First-principles data

At the rev-vdW-DF2//r²SCAN+rVV10 level, the reaction Ru(chd)(CO)3 → C9H7O3Ru* + H* (by C-H scission; Ru(chd)(CO)3 = tricarbonyl(1,3-cyclohexadiene)ruthenium) at a full inhibitor layer of bis(dimethylamino)dimethylsilane (bound by SiMe2(NMe2)2 → SiC6H17N2* + ½ H2; 1.9 per nm²) on clean Ru(0001) (in-plane cell area 1.57 nm²) (remark: not checked against measurements; no path to this product was searched; the inhibitors move aside, over an unknown barrier) shows a reaction energy (from the separated reactants to the adsorbed products) of -1.95 eV.